Calculated properties

## InSbF₆ (C2/m), +1.5% [100]/[010] shear strain
GGA-PBEsol results
strain-induced change in total energy: 0.170 meV per atom
σ_shear: 0.209 GPa

## Al₂PSb (R3m), biaxially strained by +2.4% in the (0001) plane
LDA results
strain-induced change in total energy: 11.72 meV per atom
average in-plane normal stress (+ tensile, − compressive): 3.235 GPa

## stibnite Sb₂S₃, biaxially strained by +4.5% in the (001) plane
r2SCAN+D4 results
strain-induced change in total energy: 17.89 meV per atom
average in-plane normal stress (+ tensile, − compressive): 2.398 GPa

## AlInO₂ (I4mm), +2% strain along the [110] axis, no transverse cell relaxation
r2SCAN+D4 results
strain-induced change in total energy: 5.291 meV per atom
uniaxial tensile stress (negative in compression): 5.666 GPa

## beta-InSe (P6₃/mmc), +1% strain along the [112̄0] axis, no transverse cell relaxation
PET-OMAD-S+D3(BJ) (machine-learned potential) results
strain-induced change in total energy: 0.486 meV per atom
uniaxial tensile stress (negative in compression): 0.597 GPa

## Ba₂LaTaO₆ (R3̄), biaxially strained by -3% in the (0001) plane
r2SCAN+D3(BJ)-ATM results
strain-induced change in total energy: 19.78 meV per atom
average in-plane normal stress (+ tensile, − compressive): -6.171 GPa

## Ag₂GaBSSe₃ (P1), biaxially strained by +1% in the (001) plane
PBEsol+D3(BJ) results
strain-induced change in total energy: 0.783 meV per atom
average in-plane normal stress (+ tensile, − compressive): 0.652 GPa

## Mo₂STe₃ (P3̄m1), -3% biaxial (0001) strain at constant perpendicular cell length
rVV10 results
strain-induced change in total energy: 24.38 meV per atom
average in-plane normal stress (+ tensile, − compressive): -5.712 GPa

## Bi₂OS₂ (P4/nmm), biaxially strained by -1.5% in the (110) plane
r2SCAN+D3(BJ) results
strain-induced change in total energy: 5.291 meV per atom
average in-plane normal stress (+ tensile, − compressive): -2.708 GPa

## RuPtO4 (Cmmm), +2.4% biaxial strain in the (001) plane, other dimensions held
SevenNet-0 (machine-learned potential) results
strain-induced change in total energy: 18.05 meV per atom
average in-plane normal stress (+ tensile, − compressive): 10.34 GPa

## MgCd3O4 (P-43m), +1.5% uniaxial strain along [110], other dimensions held
MACE-MPA-0+D3(BJ) (machine-learned potential) results
strain-induced change in total energy: 1.516 meV per atom
uniaxial tensile stress (negative in compression): 2.099 GPa

## epsilon-FeSi (P213), +1% biaxial strain in the (001) plane
GGA-PBEsol results
strain-induced change in total energy: 2.938 meV per atom
average in-plane normal stress (+ tensile, − compressive): 4.438 GPa